Formula, Space group, System, Method, Remark, Result
CoPdSi4, P4/mmm, -, revTPSS, doubtful: it includes the strain energy of another functional's geometry, E_f -0.41 eV per atom
InNa5S2Se2, P21, -, PBE0@PBE, -, computed band gap 3.37 eV
HfVMn, Imma, -, DFT (r2SCAN), doubtful: it includes the strain energy of another functional's geometry, E_f -0.10 eV per atom
HfSTe, -, "2D form, biaxially strained in plane by +1.2%", DFT (PBEsol), -, lowest optical phonon frequency at Γ (imaginary shown as negative) 90.60 1/cm
HfN2Ta, Amm2, "ε_[001] = +2%, uniaxial", DFT (PBEsol), -, maximum first-shell bond length around hafnium 2.277 angstrom; mean transverse normal strain -0.451 %
O9Pb3Ti2Zr, Cmmm, -, MACE-MPA-0+D3(BJ) (machine-learned potential), without LO-TO splitting, highest phonon wavenumber at q = 0 (without LO–TO splitting) 814 1/cm
Cu4Ni3, C2/m, "ε_[010] = +0.5%, uniaxial", DFT (PBEsol), -, mean atomic volume 10.9 Å^3/atom
GeNi6Ru2Si3, Pm, -, SevenNet-l3i5 (machine-learned potential), -, mean atomic volume 12.0 Å^3/atom